Calculated properties

## Heusler NbRu2Al, molybdenum-for-aluminum substitution (MoAl), 1 of 8 replaced
rMS-RPBEl results
remark: doubtful: it includes the strain energy of another functional's geometry
substitutional energy: 3.2 eV

## tetragonal HfNbZn2 (#123), titanium-for-hafnium substitution (TiHf), 1 of 8 replaced
PET-OMat-S (machine-learned potential) results
substitutional energy: 0.0 eV

## tetragonal NbNiSi (#129), gallium-for-silicon substitution (GaSi), 1 of 8 replaced
r²SCAN results
substitutional energy: 1.2 eV

## orthorhombic TaNb2WS8 (#25), phosphorus-for-sulfur substitution (PS) (next to 1 Nb and 2 Ta), 1 of 16 replaced
r²SCAN+SOC results
remark: doubtful: it includes the strain energy of another functional's geometry
substitutional energy: 2.2 eV

## monoclinic Ga8P3As4Sb (#6), selenium-for-arsenic substitution (SeAs) (site 2 of 4), 1 of 8 replaced
r²SCAN results
remark: doubtful
substitutional energy: 0.5 eV

## stannite-type silver zinc tin sulfide, titanium-for-tin substitution (TiSn), 1 of 4 replaced
SG4 results
remark: doubtful: it includes the strain energy of another functional's geometry
substitutional energy: -2.1 eV

## ZnMoO4 (P2/c), Si substituting for Mo, 1 in 4
HSE results
remark: doubtful: two programs disagree under PBEsol
substitutional energy: 2.2 eV

## LaIrSn (P31m), Zn substituting for Sn, 1 in 9
PET-OMAD-S (machine-learned potential) results
substitutional energy: 0.8 eV

## triclinic W3ReSSe7 (#1), molybdenum-for-tungsten substitution (MoW) (next to 2 S and 4 Se), 1 of 6 replaced
optB88-vdW results
remark: doubtful: it includes the strain energy of another functional's geometry
substitutional energy: -0.4 eV

## orthorhombic IrCuAl2 (#67), silicon-for-aluminum substitution (SiAl) (12-fold site), 1 of 24 replaced
r²SCAN results
substitutional energy: 1.0 eV

## hexagonal MgLa3Bi5 (#193), germanium-for-bismuth substitution (GeBi) (8-fold site), 1 of 20 replaced
vdW-DF2 results
remark: doubtful: it includes the strain energy of another functional's geometry
substitutional energy: 0.6 eV

## monoclinic PdNi4Cu3 (#13), zinc-for-copper substitution (ZnCu) (site 1 of 2), 1 of 12 replaced
MACE-MPA-0 (machine-learned potential) results
substitutional energy: -0.6 eV

## trigonal VPt3Te8 (#164), hafnium-for-platinum substitution (Hf_Pt) (site 2 of 2), 1 of 9 replaced
r²SCAN+D3(BJ) results
substitutional energy: -0.4 eV

## tetragonal Ta4N5 (#87), lead-for-tantalum substitution (PbTa), 1 of 16 replaced
WC results
remark: doubtful: it includes the strain energy of another functional's geometry
substitutional energy: 7.8 eV

## Ru2B3 (P63/mmc), Ga substituting for B (6-fold site), 1 in 24
r²SCAN+D3(BJ) results
substitutional energy: 2.1 eV

## monoclinic MgSnZn2O4 (#8), cadmium-for-zinc substitution (CdZn) (site 2 of 2), 1 of 8 replaced
r²SCAN results
remark: doubtful: it includes the strain energy of another functional's geometry
substitutional energy: 0.6 eV